{"compound": "3R-S2W", "space_group": "R3m", "system": "+2.25% shear strain between [11-20] and [0001]", "method": "rVV10", "energy relative to the unstrained cell [meV/atom]": 0.424, "shear stress [GPa]": 0.324}
{"compound": "SrAu2InSn", "space_group": "Imm2", "method": "PET-OMat-S (machine-learned potential)", "volume [Å³/atom]": 26}
{"compound": "Sr2Zn3O5", "space_group": "Immm", "method": "DFT-PBEsol", "bulk modulus [GPa]": 120}
{"compound": "Bi2In4Sr", "space_group": "C2/m", "method": "DFT (r2SCAN)", "energy of formation [eV/atom]": -0.3}
{"compound": "Ni5In", "space_group": "C2/m", "method": "PET-OMat-S (machine-learned potential)", "energy of formation [eV/atom]": 0.0}
{"compound": "AsLiPd5", "space_group": "P4/mmm", "method": "DFT (r2SCAN)", "remark": "doubtful", "density of states within about 0.2 eV of the Fermi level [states/eV per atom]": 0.364}
{"compound": "AuPd2Sc3", "space_group": "P4/mmm", "method": "HSE03", "lowest optical phonon at the zone centre (negative if imaginary) [cm⁻¹]": 61.00}
{"compound": "marcasite-type NiSb2", "method": "SCAN", "density of states within about 0.2 eV of the Fermi level [states/eV per atom]": 0.406}
{"compound": "LiCaP", "space_group": "P4/nmm", "method": "PET-MAD-S 1.6 (machine-learned potential)", "remark": "without LO-TO splitting", "top optical phonon [cm-1]": 426}
{"compound": "L12 Rh3Ta", "space_group": "Pm-3m", "method": "rVV10", "density of states within about 0.2 eV of the Fermi level [states/eV per atom]": 0.576, "mean Fermi velocity [10⁵ m/s]": 4.960}
{"compound": "NbNi4", "space_group": "I4/m", "method": "DFT (LDA)", "density of states within about 0.2 eV of the Fermi level [states/eV per atom]": 1.172}
{"compound": "AlB2GaIn2P6", "space_group": "P1", "method": "hybrid DFT (HSE06)", "energy of formation [eV/atom]": -0.3}
{"compound": "I6KLaNa2", "space_group": "R3", "method": "r²SCAN+D3(BJ)", "remark": "without LO-TO splitting", "top optical phonon [cm-1]": 156}
{"compound": "Na2Hf3ZrN6", "space_group": "Cm", "method": "DFT-PBEsol", "transverse speed of sound in a polycrystal [km/s]": 3.288, "elastic Debye temperature [K]": 467.5}
{"compound": "MgHg3SeTe3", "space_group": "R3m", "method": "DFT (r2SCAN)", "energy of formation [eV/atom]": -0.4}
{"compound": "alpha-cristobalite O2Si", "space_group": "P41212", "system": "+2% uniaxial strain along [001]", "method": "HSEsol", "computed band gap [eV]": 7.4, "experimental value": "unstrained O2Si (amorphous, fused silica): band gap 9.0 eV (298 K)"}